Task: estimate the PBEsol on rescaled r²SCAN geometries result for (111) cleavage through a layer of interstitial He in Rh (Fm-3m, no. 225) (helium sheet concentration 4.0/nm², equivalent to 1 in every 4 primitive planar cells, neutral supercell, split at an interlayer distance of 2.19 Å) (remark: not checked against measurements; may be of another magnetic state).
Answer: change in unrelaxed cleavage energy per He atom with respect to the pristine crystal -3.36 eV, peak cohesive stress in unrelaxed cleavage, approximated by the stress at r2SCAN's peak-stress opening 20.2 GPa and relative change in maximum cleavage stress with respect to the pristine crystal, estimated at the separation where the r²SCAN traction peaks -46.7 %